Simulation summary

Compound  System  Method  Remark  Result
polar orthorhombic (Pca21) Hf0.5Zr0.5O2 with Ti on 6.25% of the cation sites  (111) film at -2% biaxial strain, one quasi-random Hf15Zr15Ti2O64 cell  r2SCAN+rVV10  -  volume per cation site 32.41 Å³; mean displacement of the anions along the polar axis from the cubic fluorite positions 0.301 Å; average biaxial film stress σf (compressive negative) -8.6 GPa
gas-phase reaction GaEt → GaH + C2H4  -  r2SCAN-D4//PBE0-D3(BJ)  the same calculation in ωB97M-V missed its lab check; the saddle lies below the separated products  ΔH‡ (298 K), one step 74.3 kJ mol⁻¹